DFT results

DD-RSH-CAM run on rutile (TiO2), interstitial molybdenum (Mo_i) (remark: a lower state may be missing; the guest may have taken a host atom's site; an unsure finite-size correction; this method missed its lab check on levels) finished: zero phonon line (hole capture at charge +5) = 2.50 eV, relaxation energy (hole capture at charge +5) = 0.92 eV, mean phonon energy (hole capture at charge +5) = 73 meV, classical barrier to nonradiative capture (hole capture at charge +5) = 0.68 eV, emission peak if radiative (hole capture at charge +5) = 1.58 eV, emission width at 300 K (hole capture at charge +5) = 0.65 eV
r²SCAN+rVV10 with HSE06 band edges run on triclinic ordered GeSe0.75S0.25 [P-1], interstitial chromium (Cr_i), chemically ordered alloy (remark: a lower state may be missing) finished: zero phonon line (electron capture at charge +2) = 0.95 eV
r²SCAN with HSE06 band edges + a polaron self-interaction correction run on polar orthorhombic HfO2 [Pca2_1], calcium incorporated on the hafnium sublattice (CaHf) (remark: a charge may not be stable) finished: zero phonon line (electron capture at charge -1) = 4.98 eV, relaxation energy (electron capture at charge -1) = 1.14 eV, mean phonon energy (electron capture at charge -1) = 52 meV, lower bound on the Huang Rhys factor (electron capture at charge -1) = 21.9, classical barrier to nonradiative capture (electron capture at charge -1) = 3.21 eV, emission width at 300 K (electron capture at charge -1) = 0.66 eV
r²SCAN with HSE06 band edges run on 4H-SiC [P63mc], Cu on Si's site, on the 2b site with 4 C neighbours at a mean 1.89 Å (remark: this method missed its lab check on levels) finished: zero phonon line (electron capture at charge 0) = 1.62 eV, relaxation energy (electron capture at charge 0) = 0.23 eV, mean phonon energy (electron capture at charge 0) = 88 meV, lower bound on the Huang Rhys factor (electron capture at charge 0) = 2.7, classical barrier to nonradiative capture (electron capture at charge 0) = 2.04 eV, emission width at 300 K (electron capture at charge 0) = 0.35 eV
DD-RSH-CAM run on c-Si, niobium substitutional (NbSi) finished: zero phonon line (hole capture at charge -1) = 0.68 eV
r²SCAN with HSE06 band edges run on tetragonal rutile SnO2, molybdenum incorporated on the tin sublattice (MoSn) finished: zero phonon line (hole capture at charge +1) = 1.45 eV, relaxation energy (hole capture at charge +1) = 0.77 eV, mean phonon energy (hole capture at charge +1) = 75 meV, lower bound on the Huang Rhys factor (hole capture at charge +1) = 10.2, classical barrier to nonradiative capture (hole capture at charge +1) = 0.15 eV, emission width at 300 K (hole capture at charge +1) = 0.60 eV
r²SCAN+rVV10 with HSE06 band edges run on zinc-blende AlSb, interstitial titanium (Ti_i) (remark: a lower state may be missing; a charge may not be stable) finished: zero phonon line (electron capture at charge +2) = 1.53 eV, relaxation energy (electron capture at charge +2) = 0.10 eV, mean phonon energy (electron capture at charge +2) = 27 meV, lower bound on the Huang Rhys factor (electron capture at charge +2) = 3.7, classical barrier to nonradiative capture (electron capture at charge +2) = 5.12 eV, emission width at 300 K (electron capture at charge +2) = 0.18 eV
HSE06 hybrid DFT run on cubic C [Fd-3m], interstitial magnesium (Mg_i) (remark: the carriers may be the host's own; a lower state may be missing; this method missed its lab check on levels) finished: zero phonon line (hole capture at charge 0) = 3.00 eV, relaxation energy (hole capture at charge 0) = 0.38 eV, mean phonon energy (hole capture at charge 0) = 88 meV, lower bound on the Huang Rhys factor (hole capture at charge 0) = 4.3, classical barrier to nonradiative capture (hole capture at charge 0) = 4.46 eV, emission peak if radiative (hole capture at charge 0) = 2.61 eV
DD-RSH-CAM run on monoclinic ordered Ga0.125Al0.875N [Cm], tungsten incorporated on the aluminum sublattice (WAl), atomically ordered alloy, substitution at the 4b Wyckoff site, 4 neighbouring N atoms, average site–N distance 1.89 Å finished: zero phonon line (electron capture at charge +2) = 3.34 eV, relaxation energy (electron capture at charge +2) = 0.79 eV, mean phonon energy (electron capture at charge +2) = 96 meV, lower bound on the Huang Rhys factor (electron capture at charge +2) = 8.3, classical barrier to nonradiative capture (electron capture at charge +2) = 2.05 eV, emission peak if radiative (electron capture at charge +2) = 2.55 eV
HSE06 hybrid DFT run on w-AlN, cadmium incorporated on the aluminum sublattice (CdAl) (remark: not checked against measurements) finished: zero phonon line (electron capture at charge 0) = 4.62 eV, relaxation energy (electron capture at charge 0) = 0.61 eV, mean phonon energy (electron capture at charge 0) = 77 meV, lower bound on the Huang Rhys factor (electron capture at charge 0) = 7.9, classical barrier to nonradiative capture (electron capture at charge 0) = 6.63 eV, emission peak if radiative (electron capture at charge 0) = 4.01 eV
HSE06 hybrid DFT run on triclinic ordered Hf0.5Zr0.5O2 [P-1], titanium incorporated on the zirconium sublattice (TiZr), chemically ordered alloy (remark: this method missed its lab check on levels) finished: zero phonon line (hole capture at charge -1) = 3.75 eV, relaxation energy (hole capture at charge -1) = 1.00 eV, mean phonon energy (hole capture at charge -1) = 73 meV, lower bound on the Huang Rhys factor (hole capture at charge -1) = 13.7, classical barrier to nonradiative capture (hole capture at charge -1) = 1.90 eV, emission peak if radiative (hole capture at charge -1) = 2.76 eV
r²SCAN+rVV10 with HSE06 band edges run on tungstenite (WS2) [P6_3/mmc], iridium incorporated on the tungsten sublattice (IrW) finished: zero phonon line (hole capture at charge -1) = 0.81 eV, relaxation energy (hole capture at charge -1) = 0.14 eV, mean phonon energy (hole capture at charge -1) = 21 meV, lower bound on the Huang Rhys factor (hole capture at charge -1) = 6.8, classical barrier to nonradiative capture (hole capture at charge -1) = 0.77 eV, emission width at 300 K (hole capture at charge -1) = 0.21 eV
HSE06 hybrid DFT run on Cu2O [Pn-3m], Co on Cu's site (remark: this method missed its lab check on levels) finished: zero phonon line (electron capture at charge +1) = 1.39 eV, relaxation energy (electron capture at charge +1) = 0.08 eV, emission peak if radiative (electron capture at charge +1) = 1.31 eV, emission width at 300 K (electron capture at charge +1) = 0.15 eV
HSE06 hybrid DFT run on LiNbO3-type LiTaO3, titanium incorporated on the lithium sublattice (TiLi) (remark: this method missed its lab check on levels) finished: zero phonon line (hole capture at charge +2) = 3.71 eV, relaxation energy (hole capture at charge +2) = 1.17 eV, mean phonon energy (hole capture at charge +2) = 75 meV, lower bound on the Huang Rhys factor (hole capture at charge +2) = 15.7, classical barrier to nonradiative capture (hole capture at charge +2) = 1.37 eV, emission peak if radiative (hole capture at charge +2) = 2.53 eV
r²SCAN with HSE06 band edges run on Si2ON2 [Cmc21], interstitial Zn (remark: a lower state may be missing) finished: zero phonon line (hole capture at charge 0) = 3.49 eV, relaxation energy (hole capture at charge 0) = 1.04 eV, mean phonon energy (hole capture at charge 0) = 63 meV, lower bound on the Huang Rhys factor (hole capture at charge 0) = 16.4, classical barrier to nonradiative capture (hole capture at charge 0) = 1.43 eV, emission width at 300 K (hole capture at charge 0) = 0.66 eV
HSE06 hybrid DFT run on zincite (ZnO), interstitial manganese (Mn_i) (remark: a lower state may be missing; this method missed its lab check on levels) finished: zero phonon line (electron capture at charge +3) = 2.17 eV, relaxation energy (electron capture at charge +3) = 1.51 eV, mean phonon energy (electron capture at charge +3) = 55 meV, lower bound on the Huang Rhys factor (electron capture at charge +3) = 27.4, classical barrier to nonradiative capture (electron capture at charge +3) = 0.07 eV